According to r²SCAN, a regular O atom near the interface of amorphous SiO2 on β-Ga2O3(-201) (1.3 Å into the amorphous SiO2 from interface 2, total charge +1, reaction: among the atoms of O-H, a step that breaks Ga-O, Ga-O and O-H and forms O-H) (remark: one path at one site in one model; a more direct path may be much lower; the products have a lower arrangement; only H's modes are counted; not checked against measurements) has a forward-barrier shift from zero-point motion with hydrogen of -0.141 eV, a zero-point energy correction to the forward activation energy, with deuterium of -0.100 eV, a zero-point contribution to the barrier of the back reaction with hydrogen of -0.132 eV, a zero-point vibrational energy correction to the reverse activation barrier, deuterium isotope of -0.094 eV, a ZPE(final state) − ZPE(initial state), H isotope of -0.009 eV and a ZPE correction to the reaction energy (D) of -0.006 eV.
According to HSE, sulfur ad-atom on a single freestanding sheet of 2H-phase WS₂ has a stable charge state at midgap Fermi level of 0.00 e and an only stable charge state of 0.00 e.
At the ωB97M-V//ωB97X-D3(BJ) level, the gas-phase insertion Si(CH3)3(N(CH3)2) + SiCl2 → CH3N(CH3)Si(CH3)2SiCl2CH3 (remark: this method missed its lab check on activation energies) shows an activation enthalpy at 298 K relative to the separated reactants on the singlet surface of 87.0 kJ/mol.
According to r2SCAN-D4/SMD//B3LYP-D4, the aqueous cleavage of the Si-N bond of Si(OH)3-NH2 (a cluster model of silicon nitride) by F⁻ (4 further explicit waters, etchant at 1 mol/L, associative path) (remark: this method missed its lab check) has a reactant-complex free energy at 25 °C, referenced to the free reactants of -0.6 kJ/mol, a ΔG of TS1 for Si-F bond formation at 25 °C with respect to the separate reactants of 35.9 kJ/mol, a G(first intermediate, adduct) − G(separated reactants) at 25 °C of 20.1 kJ/mol, a ΔG(separated reactants → TS2) at 25 °C (H transfer) of 24.8 kJ/mol, a ΔG of the second intermediate vs. separated reactants (adduct, 25 °C) of 5.4 kJ/mol and a Gibbs free energy change at 25 °C from the isolated reactants to the third transition state (transfer of hydrogen) of 3.8 kJ/mol.
According to RPBE on rescaled r2SCAN geometries, a free-standing (111) nanofilm (thickness 0.92 nm) of Al1 Ti1 (P4/mmm) (indices of the four-atom cell, 4 atomic layers, 300 K, current along [11-2]) (remark: not checked against measurements; functionals differ widely on its moments) has a ballistic Landauer conductance per unit width at μ − E_F = -0.2 eV of 6.06 G₀/nm, a ballistic Landauer conductance per unit width at μ − E_F = -0.1 eV of 5.88 G₀/nm, a ballistic Landauer conductance per unit width at μ − E_F = +0.1 eV of 6.26 G₀/nm and a ballistic Landauer conductance per unit width at μ − E_F = +0.2 eV of 6.48 G₀/nm.
According to r2SCAN+rVV10, a free-standing (111) film of 3 cation layers cut from cubic (Fm-3m) HfO2 (bare, held to its symmetry) (remark: not checked against measurements; keeps its phase only while its symmetry is held; the k-mesh can miss a band edge) has a mean ionization potential (IP) of the top and bottom surfaces of 7.23 eV, an E_vac − E_CBM averaged over both faces of 2.53 eV and a calculated band gap E_g (counting any surface states) of 4.7 eV.
At the r2SCAN-D4//ωB97X-D3(BJ) level, the electron-induced cleavage of a free Pt(PF₃)₄ molecule into neutral Pt(PF₃)₃, the PF₃⁺ fragment ion and 2 outgoing electrons (remark: not checked against measurements) shows a thermochemical threshold at 0 K of 12.43 eV.
According to r2SCAN-D4//ωB97X-D3(BJ), the gas-phase dissociation NiCl2(py) → NiCl(py) + Cl (py: pyridine) (remark: not checked against measurements) has a bond dissociation energy at 0 K of 3.54 eV.
According to rev-vdW-DF2//r2SCAN+rVV10, bis(ethylcyclopentadienyl)ruthenium adsorbed on a full inhibitor layer of (3-aminopropyl)triethoxysilane (bound by APTES + H* → SiC7H18NO2* + C2H6O; 1.4 per nm²) on amorphous SiO₂ with 4.1 OH/nm² (1.45 nm² cell) (remark: not checked against measurements; one patch of a glass that a learned potential made; the slab has a lower form) has an adsorption energy for molecular (undissociated) adsorption, negative if favorable of -0.78 eV.
According to HSE06 on r2SCAN geometries, a Zn atom (bonded to 4 O; 3.24 Å from the defect) at an O vacancy (charge 0; the missing O was bonded to 1 In, 1 Ga and 1 Zn; nearest metals Zn at 1.7 Å, In at 2.0 Å, Ga at 2.6 Å, Zn at 3.2 Å and Ga at 3.6 Å) in amorphous InGaZnO_x (In/Ga/Zn molar ratio 1/3/2) (remark: such values missed their lab check; a learned potential made the glass) has a ⁶⁷Zn quadrupolar coupling constant C_Q of 25.8 MHz.
According to DD-r2SCAN, an O self-interstitial (Oᵢ) in cubic In₂O₃ (net spin 1 μB at charge +1 and 0 μB at charge 0) has a mass-weighted structural difference ΔQ = (Σ m_i ΔR_i²)^½ between charge states +1 and 0 of 2.92 amu^½ Å and a maximum displacement of any atom between the q = +1 and q = 0 geometries of 0.26 angstrom.
According to r2SCAN+rVV10, antipolar orthorhombic (Pbca) Hf0.5Zr0.5O2 with B on 12.5% of the cation sites and compensating vacancies on 3.12% of the O sites (stress-free, one quasi-random Hf14Zr14B4O62 cell) has an average volume per cation of 33.21 Å3.